Computed values

Os5Al3(001) [P4/mmm] by r2SCAN => surface formation energy 2.08 J/m2
GaSbO4 [Cmmm], temperature: 300 by Boltzmann equation in PET-MAD, on a structure that the potential relaxed and DFT didn't => off-diagonal fraction κ_OD/κ_L at 300 K (phonon Boltzmann transport, MLFF) 0.73 %, MLIP-BTE ratio of four-phonon to total scattering for heat-conducting modes at T = 300 K 4.6 %, cutoff MFP giving half of the total lattice thermal conductivity at 300 K by the BTE with a machine-learned force field 53.8 nm, aa component of the lattice thermal conductivity tensor at 300 K (phonon Boltzmann equation, ML interatomic potential) 17.96 W/(m K), κ_ph,b (300 K, MLIP + BTE) 31.05 W/(m K), c-axis lattice thermal conductivity at 300 K from the Boltzmann transport equation with a machine-learned potential 42.31 W/(m K)
Cs2CdSnTe4 [Fddd], temperature: 300 by r²SCAN+rVV10 => maximum directional lattice thermal conductivity at 300 K from the Boltzmann transport equation with r2SCAN 0.50 W/(m K), average lattice thermal conductivity κ_L at 300 K without isotope scattering (Boltzmann transport equation, r2SCAN) 0.34 W/(m K), four-phonon scattering rate of heat-carrying phonons normalized to their total rate at 300 K (Boltzmann equation, r2SCAN functional) 17.2 %, phonon MFP at 50% of cumulative κ_L at 300 K from the Boltzmann transport equation with r2SCAN 6.0 nm, lattice contribution to the thermal conductivity along a at 300 K (Boltzmann transport, r2SCAN functional) 0.50 W/(m K), lattice thermal conductivity along the b axis at 300 K (BTE, r2SCAN) 0.26 W/(m K)
CaBC5 [Amm2] by PBEsol => theoretical band-gap energy 0.00 eV
CuInP2Se6(0001) [P-31c] by r²SCAN+rVV10 => surface formation energy 0.15 J/m2
YBi3Ge3Se9S3 [R3c] by r2SCAN => B_0 34 GPa
BiInSnGeTe6 [R3], temperature: 900, bands: hse06, carriers: electrons, doping: 19 by phonons at Γ and the response to a field (r²SCAN+rVV10) => static dielectric constant used in AMSET 23.6, effective PO phonon energy ħω_PO 15 meV
Y4ZrN5 [I4/m] by r²SCAN+rVV10 => smallest eigenvalue of the plasma frequency tensor 3.96 eV, second-highest principal plasma energy divided by the highest 0.93, solar absorptance of a flat surface 57 %, luminous transmittance in daylight (10 nm film) 88 %, plasmonic quality factor −ε_1/ε_2 at 1064 nm 3.86, R at 1064 nm 85 %